DFT results

alpha-quartz silicon(IV) oxide, magnesium–nitrogen defect pair (Mg_Si–N_O), charge 0, spin 1/2, about C1 symmetry, nucleus: Mg with 3 O at 1.84 to 2.30 Å and 1 N at 2.10 Å, part of the defect, 2.1 Å from the atom with the most spin | r2SCAN on HSE06 geometries (remark: the isotropic part lacks core polarization) | ²⁵Mg Fermi contact term a_iso 2.89 MHz | magnesium-25 anisotropic HFCC b defined by A∥ = a_iso + 2b -0.31 MHz
amorphous InGaZnO4 of low density (5.24 g/cm³), H atom (neighbours Ga at 1.64 Å (which has 3 O), Ga at 1.85 Å (3 O); nearest O at 2.71 and 2.76 Å) at an O vacancy holding two H (charge 0; as two H on metals; the missing O was bonded to 2 Ga and 1 Zn; nearest metals Ga at 1.7 Å, Ga at 1.9 Å, Zn at 3.4 Å, In at 3.9 Å and Ga at 4.1 Å) | LAK on r2SCAN geometries (remark: such values missed their lab check, which had only other elements; a learned potential made the glass) | ²H quadrupole coupling C_Q (eQV_zz/h) 0.088 MHz | ηQ 0.10